Calculated properties

| Formula | Space group | Theory | Result |
|---|---|---|---|
| orthorhombic BeZnS2 | Pmn21 | r²SCAN | electron mass (along b) 0.26 m_e; electron mass (along a) 0.41 m_e; electron mass (along c) 0.90 m_e |
| rhombohedral HfNiTl2O6 | R3 | r2SCAN+U | electron mass (in the ab plane) 0.29 m_e; electron mass (along c) 0.35 m_e |
| trigonal Mg5O6H2 | P-3m1 | r2SCAN+rVV10 | electron mass (in the ab plane) 0.51 m_e; electron mass (along c) 0.82 m_e |
| monoclinic MoAgKBr6 | C2/c | r2SCAN+U+rVV10 | electron mass (along b) 3.0 m_e; electron mass (along [101]) 8.7 m_e |
| tetragonal GaAgCl4 | I-4 | r2SCAN+rVV10 | electron mass (in the ab plane) 0.48 m_e; electron mass (along c) 0.47 m_e |
| tetragonal Cd2La2AsPO2 | P4mm | r²SCAN | electron mass (in the ab plane) 0.37 m_e; electron mass (along c) 0.88 m_e |
| monoclinic C10H11N3O3 | Cc | r2SCAN+rVV10 | electron mass (along b) 0.97 m_e; electron mass (along a) 6.4 m_e |
| Sr(N3)2 | Fddd | r²SCAN | electron mass (along a) 0.59 m_e; electron mass (along b) 0.71 m_e; electron mass (along c) 2.6 m_e |
| orthorhombic UAuCsS3 | Cmcm | r2SCAN+rVV10 | electron mass (along c) 1.2 m_e; electron mass (along a) 5.0 m_e; electron mass (along b) 40 m_e |
| monoclinic Au2Rb4IBr | P2/m | r2SCAN+rVV10 | electron mass (along b) 0.47 m_e; electron mass (along a) 0.51 m_e; electron mass (normal to the ab plane) 0.80 m_e |
| monoclinic CoAgCaF6 | Cc | r2SCAN+U | electron mass (along b) 11 m_e; electron mass (along a) 33 m_e |
| NaCaTaS4 | P21/m | r2SCAN+rVV10 | electron mass (along b) 0.69 m_e; electron mass (at 12° from [10−1]) 1.4 m_e; electron mass (at 21° from [101]) 3.5 m_e |
| tetragonal NpLiS2 | I41/amd | r²SCAN | electron mass (in the ab plane) 0.54 m_e; electron mass (along c) 1.0 m_e |
| triclinic C13H14FeO5 | P-1 | r2SCAN+rVV10 | electron mass (at 27° from the normal to the ac plane) 5.5 m_e; electron mass (at 4° from [111]) 8.9 m_e; electron mass (at 21° from the normal to the bc plane) 34 m_e |
| KScGeS4 | P21/m | r2SCAN+rVV10 | electron mass (along b) 0.56 m_e; electron mass (at 3° from a) 1.3 m_e; electron mass (at 3° from the normal to the ab plane) 22 m_e |
| triclinic VPdSrO5 | P-1 | r²SCAN | electron mass (at 6° from c) 6.8 m_e; electron mass (at 7° from [1−10]) 39 m_e |
| triclinic NpAg2SrBr8 | P-1 | r2SCAN+rVV10 | electron mass (at 7° from c) 8.6 m_e; electron mass (at 19° from [1−10]) 21 m_e; electron mass (at 16° from [110]) 43 m_e |
| AuRhCl4 | C2/c | r2SCAN+rVV10 | electron mass (at 5° from [10−1]) 2.9 m_e; electron mass (along b) 8.5 m_e; electron mass (at 11° from [101]) 12 m_e |
| rhombohedral Al3K2RbF12 | R-3m | r²SCAN | electron mass (in the ab plane) 0.56 m_e; electron mass (along c) 0.61 m_e |
| triclinic C10H13N3O6 | P1 | r2SCAN+rVV10 | electron mass (at 13° from b) 4.1 m_e; electron mass (at 4° from a) 15 m_e |
| monoclinic Mo3HfCs2O12 | C2/c | r²SCAN | electron mass (along c) 0.92 m_e; electron mass (along b) 5.4 m_e |
| demicheleite-(I) (BiSI) | Pnma | r2SCAN+rVV10 | electron mass (along b) 0.24 m_e; electron mass (along c) 0.40 m_e; electron mass (along a) 1.4 m_e |
| Nd2MgSnO6 | P21/c | r²SCAN | electron mass (along b) 0.46 m_e; electron mass (at 6° from a) 0.51 m_e; electron mass (at 6° from the normal to the ab plane) 0.56 m_e |
| monoclinic C14H12B2O4 | P21/c | r2SCAN+rVV10 | electron mass (along b) 1.6 m_e; electron mass (at 13° from the normal to the ab plane) 1.8 m_e |